Simulation summary

## calcium bismuth indium oxide (CaBiIn<sub>2</sub>O<sub>6</sub>) (R3)
r2SCAN results
electron band mass: 0.68 m_e

## gold bismuth antimonide (Au<sub>2</sub>BiSb) (R-3m)
r2SCAN+rVV10 results
stiffness coefficient c<sub>11</sub>: 124 GPa
stiffness coefficient c<sub>12</sub>: 67.8 GPa
stiffness coefficient c<sub>13</sub>: 89.0 GPa
stiffness coefficient c<sub>33</sub>: 99.0 GPa
stiffness coefficient c<sub>44</sub>: 48.8 GPa
stiffness coefficient c<sub>14</sub>: 31.1 GPa

## gold indium telluride (AuIn<sub>2</sub>Te) (R-3m)
r2SCAN+rVV10 results
DOS(E<sub>F</sub>): 0.37 per eV per atom

## magnesium niobium selenide (MgNb<sub>3</sub>Se<sub>6</sub>) (P6<sub>3</sub>22)
r2SCAN results
ħω_p (intraband, unscreened): 2.28 eV
lowest principal unscreened plasma frequency: 1.55 eV
energy of the lowest plasmon mode: 0.72 eV
width Δ(ħω) of the transparency band above the plasmon: 0.88 eV
solar absorptance α<sub>s</sub> (opaque): 67 %
fraction of daylight transmitted by a 10-nm-thick film: 37 %

## tungsten molybdenum oxide (WMoO<sub>6</sub>) (P2<sub>1</sub>/c)
r2SCAN results
E<sub>f</sub>: -2.1 eV atom⁻¹

## Cs6BaBr8 (R-3)
r2SCAN+rVV10 results
energy offset between the first and second valence bands: 0.00 eV

## UMoB4 (Cmmm)
r2SCAN results
average net Bader charge per U atom: 1.63 e
average net Bader charge per Mo atom: 0.72 e
average net Bader charge per B atom: -0.59 e

## L21 AlCu<sub>2</sub>Zr
r2SCAN results
partial DOS of Cu 3d states at E<sub>F</sub> per eV and Cu atom: 0.080
partial DOS of Zr 4d states at E<sub>F</sub> per eV and Zr atom: 0.65
partial DOS of Al 3p states at E<sub>F</sub> per eV and Al atom: 0.20

## potassium sodium uranium bromide (K<sub>2</sub>NaUBr<sub>6</sub>) (P2<sub>1</sub>/c)
r2SCAN+U results
magnetization: 0.10 T

## cadmium manganese bromide (Cd<sub>3</sub>MnBr<sub>8</sub>) (R-3m)
r2SCAN+U+rVV10 results
electron effective mass in the ab plane: 0.30 m_e
electron effective mass along [001]: 0.35 m_e

## C<sub>12</sub>H<sub>8</sub>CuN<sub>5</sub>S<sub>2</sub> (P-1)
r2SCAN+rVV10 results
electron band mass: 5.70 m_e

## LaCo2Ga2 (Fmmm)
r2SCAN results
Bader volume averaged over La sites: 20.9 Å3
Bader volume averaged over Co sites: 16.4 Å3
Bader volume averaged over Ga sites: 16.9 Å3

## AsAuSnTe<sub>3</sub> (P2<sub>1</sub>/m)
r2SCAN+rVV10 results
m<sub>e</sub>* at 2° from a: 0.15 m_e
effective mass of electrons along the crystallographic b axis: 0.18 m_e
electron effective mass at 2° from the normal to the ab plane: 0.35 m_e

## PbUCl6 (P-31c)
HSE06 results
theoretical E<sub>gap</sub>: 3.0 eV

## magnesium nickel silicide (Mg<sub>2</sub>Ni<sub>4</sub>Si<sub>3</sub>) (Cmce)
r2SCAN results
volume-normalised absorption cross-section of a small spherical particle in water over 400–700 nm: 20 μm²/μm³
volume-normalised absorption cross-section of a small spherical particle in water over 700–1350 nm: 4.5 μm²/μm³

## Y2Al2Ge3 (C2/m)
HSE06 results
theoretical E<sub>gap</sub>: 0.0 eV

## hafnium titanium cobalt arsenide (HfTi<sub>2</sub>Co<sub>4</sub>As<sub>4</sub>) (Pm)
r2SCAN results
E<sub>f</sub>: -0.6 eV atom⁻¹

## intermetallic W<sub>3</sub>Mo<sub>4</sub> (I4/mmm)
r2SCAN results
ε<sub>2</sub> at 3 eV excluding the intraband (Drude) term: 25
ε<sub>2</sub> at 5 eV excluding the intraband (Drude) term: 26

## TaCoB2 (Pnma)
r2SCAN results
shortest B–B bond length: 1.85 angstrom
Co–B nearest-neighbor distance: 1.99 angstrom
Ta–B nearest-neighbor distance: 2.39 angstrom

## intermetallic V<sub>3</sub>CrMn<sub>2</sub> (P4/mmm)
r2SCAN results
ε<sub>2</sub> at 0.5 eV excluding the intraband (Drude) term: 48
ε<sub>2</sub> at 0.75 eV excluding the intraband (Drude) term: 48
ε<sub>2</sub> at 1 eV excluding the intraband (Drude) term: 32
ε<sub>2</sub> at 1.25 eV excluding the intraband (Drude) term: 25
ε<sub>2</sub> at 1.5 eV excluding the intraband (Drude) term: 21
ε<sub>2</sub> at 2 eV excluding the intraband (Drude) term: 19

## cobalt vanadium oxide (Co<sub>3</sub>V<sub>2</sub>O<sub>8</sub>) (Cmc2<sub>1</sub>)
r2SCAN+U results
stiffness coefficient c<sub>44</sub>: 56.5 GPa
stiffness coefficient c<sub>55</sub>: 66.5 GPa
stiffness coefficient c<sub>66</sub>: 57.1 GPa

## sodium cadmium platinum oxide (Na<sub>2</sub>CdPtO<sub>4</sub>) (P2/m)
r2SCAN results
theoretical E<sub>gap</sub>: 1.1 eV

## Bi<sub>3</sub>O<sub>2</sub>S<sub>3</sub> (I4/mmm)
HSE06 results
theoretical smallest direct band-gap energy E<sub>g</sub>,dir: 0.84 eV
theoretical E<sub>g</sub>^SOC: 0.38 eV
theoretical spin-orbit-corrected direct band-gap energy: 0.38 eV

## NbPt14Zn (P4/mmm)
r2SCAN results
magnitude of e²qQ/h at the Zn site: 3.29 MHz
highest ν<sub>NQR</sub>(Zn): 0.987 MHz